r2SCAN+rVV10 gives the band of the bend of OH bonded to Si (mixed with the Si-O stretch of OH bonded to Si; motion of the slab's own bonds; 2 modes per cell) at the reacting site before the step O-HfBr3* + H → O-HfBr2* + HBr (earlier: HfBr4 binds at O-H and loses Br as HBr) on α-cristobalite SiO2(101) surface with 4.9 single silanol groups per nm² (1.6 nm² cell) (remark: less sure, as it couples to atoms that were held) a contribution of the assigned motion to the band of 61 %.
r2SCAN+rVV10 gives the band of the bend of OH bonded to two Hf (mixed with the antisymmetric Hf-O stretch of O bonded to three Hf; the 4th highest in wavenumber of 4 such; one mode per cell) at the reacting site after the step O-H* + O-HfCl3* → (O)2HfCl2* + HCl (earlier: HfCl4 binds at O-H and loses Cl as HCl; one surface proton had also moved) on OH-terminated monoclinic HfO2(001) (7.6 bridging OH nm⁻²) (1.1 nm² cell) (remark: the product may have lower forms) a contribution of the assigned motion to the band of 61 %.
r2SCAN+rVV10 predicts that the band of the skeletal bend at N bonded to Al, two C and Hf (mixed with the Hf-N stretch of N bonded to Al, two C and Hf; Al-N stretch of N bonded to Al, two C and Hf; the lower in wavenumber of 2 such; one mode per cell) at the reacting site after the step Hf(NMe2)4 → Hf(NMe2)3* + NMe2* on pristine Al(111) (1.1 nm² cell) (remark: the product may have lower forms) has a contribution of the assigned motion to the band of 29 %.
r2SCAN+rVV10 gives the band of the skeletal bend at N bonded to two C, Ir and Ti (mixed with the symmetric Ti-N stretch of N bonded to two C, Ir and Ti; rock of CH3 bonded to N; the higher in wavenumber of 2 such; one mode per cell) at the reacting site after the step Ti(NMe2)4 → Ti(NMe2)3* + NMe2* on pristine Ir(111) (1.0 nm² cell) (remark: the product may have lower forms) a contribution of the assigned motion to the band of 27 %.
r2SCAN+rVV10 predicts that the band of the bend of SiH bonded to three Ru (mixed with the antisymmetric stretch of H bonded to Ru and Si; symmetric stretch of H bonded to Ru and Si; the higher in wavenumber of 2 such; one mode per cell) at the reacting site before the step SiH3* → SiH2* + H* (earlier: SiH4 dissociates at its bond to H) on pristine Ru(0001) (1.0 nm² cell) (remark: other bonds also changed, which the equation doesn't show) has a contribution of the assigned motion to the band of 54 %.
r2SCAN+rVV10 gives the band of the bend of CH bonded to two C and Co (mixed with the C-C stretch of CH bonded to two C and Co; the 3rd highest in wavenumber of 6 such; 2 modes per cell) at the reacting site after the step CoCp(CO)2 → Co(C5H5)(CO)* + CO* on pristine Mo(110) (1.1 nm² cell) (remark: the product may have lower forms) a contribution of the assigned motion to the band of 80 %.
r2SCAN+rVV10 gives the band of the wag of GeH2 bonded to Ge and Si (mixed with the bend of SiH bonded to three Si; one mode per cell) at the reacting site after the step Ge2H6(g) → Ge2H5* + H* (at two bonded surface atoms (bare Si and bare Si)) on otherwise H-covered Si(110) (1.3 nm² cell) (remark: the product may have lower forms) a contribution of the assigned motion to the band of 47 %.
r2SCAN+rVV10 gives the band of the bend of OH bonded to two Al (mixed with the bend of OH bonded to two Al and Ti; the 2nd highest in wavenumber of 3 such; one mode per cell) at the reacting site after the step O-SiMe3* + TiCl4 → O-TiCl3* + SiMe3Cl (earlier: SiMe3(NMe2) binds at O-H and loses NMe2 as HNMe2) on hydroxylated α-Al2O3(0001) (15.3 bridging OH/nm²) (1.4 nm² cell) (remark: the product may have lower forms; less sure, as it couples to atoms that were held) a contribution of the assigned motion to the band of 57 %.
r2SCAN+rVV10 gives the band of the rock of NH2 bonded to Si (2 modes per cell) at the reacting site before the step N-H* + SiMe3Cl → N-SiMe2Cl* + CH4 on β-Si3N4(0001) with NH2 and NH coverages of 6.0 and 6.0 nm⁻² (1.5 nm² cell) (remark: less sure, as it couples to atoms that were held) a contribution of the assigned motion to the band of 78 %.
r2SCAN+rVV10 predicts that the band of the rock of CH3 bonded to C (mixed with the rock of CH3 bonded to N; C-C stretch of CH3 bonded to C; the highest in wavenumber of 3 such; 2 modes per cell) at the reacting site after the step Ge-H* + Hf(NEtMe)4 → Ge-Hf(NEtMe)3* + HNEtMe on Ge(100)-(2×1), with one H on each dimer atom (1.3 nm² cell) (remark: the product may have lower forms) has a contribution of the assigned motion to the band of 43 %.
r2SCAN+rVV10 gives the band of the rock of CH3 bonded to Al (mixed with the rock of CH3 bonded to Ga; the highest in wavenumber of 4 such; one mode per cell) at the reacting site before the step AlMe2* → AlMe* + Me* (earlier: AlMe3 monomer dissociates at its bond to Me) on clean amorphous InGaZnO4 surface (1.2 nm² cell) (remark: one small patch, and a learned potential made the glass) a contribution of the assigned motion to the band of 49 %.